Simulation summary

Ag3Cu (P4/nmm), (100) surface, 8.5 Å film | PET-OMAD-S (machine-learned potential) | surface energy per unit area 1.3 J m⁻²
Ca4AlSn3 (I4/mcm), (101) surface, 10.6 Å film | PBEsol | surface energy per unit area 0.8 J m⁻²
(10-11) rhombohedral V3Cr2Al2 surface (R-3m, #166), d_slab = 14.3 Å | PBEsol (remark: doubtful) | surface energy per unit area 3.0 J m⁻²
NaMnCl3 (R-3), (10-11) surface, 21.6 Å film | PET-OMat-S (machine-learned potential) | surface energy per unit area 0.2 J m⁻²
La3FeGa3Ge2 (P-62m), (10-10) surface, 12.3 Å film | HSE06 (remark: doubtful: it includes the strain energy of another functional's geometry) | surface energy per unit area 0.9 J m⁻²
(100) tetragonal BaCuSeF surface (P4/nmm, #129), d_slab = 6.2 Å | LDA (remark: doubtful: it includes the strain energy of another functional's geometry) | surface energy per unit area 0.7 J m⁻²
Sc6SiSe3S2 (C2/m), (010) surface, 5.6 Å film | PET-OMAD-S (machine-learned potential) | surface energy per unit area 1.1 J m⁻²
(11-20) rhombohedral RuCoNi2 surface (R-3m, #166), d_slab = 7.6 Å | r2SCAN (remark: doubtful: it includes the strain energy of another functional's geometry) | surface energy per unit area 2.4 J m⁻²
(0001) rhombohedral Pd3AuBi6Sb2 surface (R-3, #148), d_slab = 4.0 Å | r2SCAN+SOC (remark: doubtful: it includes the strain energy of another functional's geometry) | surface energy per unit area 0.3 J m⁻²
(11-20) trigonal CsYCdBr6 surface (P312, #149), d_slab = 3.6 Å | PET-OMAD-S (machine-learned potential) | surface energy per unit area 0.1 J m⁻²
(110) tetragonal VAgAl2 surface (P4/mmm, #123), d_slab = 9.7 Å | PET-OMat-S (machine-learned potential) | surface energy per unit area 1.4 J m⁻²
(001) cubic RhAsS surface (P2_13, #198), d_slab = 14.4 Å | HSE06 | surface energy per unit area 1.2 J m⁻²
(100) triclinic SrCl4 surface (P-1, #2), d_slab = 20.3 Å | PBEsol | surface energy per unit area 0.2 J m⁻²
(100) monoclinic La3Cu2Zn7 surface (C2/m, #12), d_slab = 13.2 Å | r2SCAN | surface energy per unit area 1.0 J m⁻²
(11-20) rhombohedral AgCu3Ni2Sn2 surface (R-3m, #166), d_slab = 6.4 Å | MACE-MPA-0 (machine-learned potential) | surface energy per unit area 0.9 J m⁻²
(100) tetragonal HfCuGe2 surface (P4/nmm, #129), d_slab = 3.8 Å | LDA (remark: doubtful: it includes the strain energy of another functional's geometry) | surface energy per unit area 1.7 J m⁻²
(100) tetragonal In3Ga2P5 surface (I-4m2, #119), d_slab = 6.0 Å | HSE06 | surface energy per unit area 0.8 J m⁻²
LiLaSn2 (Cmcm), (001) surface, 11.3 Å film | HSE06 (remark: doubtful: it includes the strain energy of another functional's geometry) | surface energy per unit area 0.7 J m⁻²
(0001) hexagonal Mg3Hf3Zr surface (P6_3/m, #176), d_slab = 12.3 Å | PET-MAD-S 1.6 (machine-learned potential) | surface energy per unit area 1.4 J m⁻²
(100) tetragonal HfTa2Ge2 surface (P4/mbm, #127), d_slab = 10.4 Å | PBEsol | surface energy per unit area 2.5 J m⁻²
Li2CuSn2 (I41/amd), (001) surface, 9.6 Å film | PBEsol | surface energy per unit area 1.0 J m⁻²
Zr2PtGa2 (P4/mbm), (100) surface, 16.2 Å film | MACE-MPA-0 (machine-learned potential) | surface energy per unit area 1.6 J m⁻²
(010) monoclinic Mg2Zn3S4Se surface (Cm, #8), d_slab = 5.9 Å | OFR2 (remark: doubtful: it includes the strain energy of another functional's geometry) | surface energy per unit area 0.6 J m⁻²
(100) tetragonal CaPd2Zn2 surface (I4/mmm, #139), d_slab = 6.1 Å | HSE06 (remark: doubtful: it includes the strain energy of another functional's geometry) | surface energy per unit area 1.0 J m⁻²
(010) monoclinic CaAgGe2 surface (P2_1/m, #11), d_slab = 4.2 Å | HISS (remark: doubtful: it includes the strain energy of another functional's geometry) | surface energy per unit area 0.8 J m⁻²
(110) monoclinic Ag2Cu3F8 surface (C2/m, #12), d_slab = 10.2 Å | PBEsol | surface energy per unit area 0.2 J m⁻²
Co2AgCu (R-3m), (11-20) surface, 5.2 Å film | EAM (force field) | surface energy per unit area 1.6 J m⁻²
CuMnBiSe3 (P21/m), (001) surface, 16.5 Å film | PBEsol (remark: not the ground state) | surface energy per unit area 0.4 J m⁻²
(110) tetragonal VPd2Cu surface (P4/mmm, #123), d_slab = 5.8 Å | SevenNet-0 (machine-learned potential) | surface energy per unit area 1.6 J m⁻²
Au2Sn2Sb (Cmc21), (010) surface, 12.6 Å film | r2SCAN | surface energy per unit area 0.5 J m⁻²
(110) tetragonal Rh4Al surface (I4/m, #87), d_slab = 16.9 Å | r2SCAN | surface energy per unit area 2.6 J m⁻²
(100) orthorhombic NiAu2CuSn2 surface (Immm, #71), d_slab = 7.9 Å | SevenNet-l3i5 (machine-learned potential) | surface energy per unit area 0.7 J m⁻²